compound	case	functional	remark	result
p(2×1)-O/Mo(110) (0.5 ML, threefold hollow)	C atom (in C3H9Si; bonded to 3 H and Si; one of 3 alike) of the adsorbed product of the step SiMe3(NMe2) → SiMe3* + NMe2*, at a coverage of 0.89/nm²	r2SCAN ΔSCF on r2SCAN+rVV10 geometries	not checked against measurements; the product may have lower forms	C 1s XPS binding energy shift due to initial-state effects, relative to C attached to 3 H and Si in N-(trimethylsilyl)dimethylamine (TMSDMA) vapor, with the surface's pre-adsorption work function added 1.29 eV
(2×2)-O_hcp/Ru(0001) at θ_O = 0.25	C atom (bonded to 3 H and C; 2.4 Å above the adsorbate-free surface's top heavy atom) of intact adsorbed Si(OEt)4, at a coverage of 0.99/nm²	r2SCAN ΔSCF on r2SCAN+rVV10 geometries	not checked against measurements	initial-state part of the C 1s shift (relative to C bonded to 3 H and C in gaseous Si(OEt)4, after adding the adsorbate-free surface's work function) 1.30 eV
unpassivated silicon (100) in the p(2×2) tilted-dimer structure	C atom (bonded to 2 O, and to Si of the surface) of intact adsorbed CO2, at a coverage of 0.85/nm²	r2SCAN ΔSCF on r2SCAN+rVV10 geometries	not checked against measurements	initial-state component of the C 1s binding energy shift with respect to C coordinated by 2 O atoms in gaseous CO<sub>2</sub> -1.30 eV
bare Rh(111) surface	C atom (bonded to 3 H and C) of intact adsorbed acetic acid, at a coverage of 1.01/nm²	r2SCAN ΔSCF on r2SCAN+rVV10 geometries	not checked against measurements	initial-state C 1s CLS vs C bonded to 3 H and C in AcOH(g), with the adsorbate-free surface work function Φ added 1.15 eV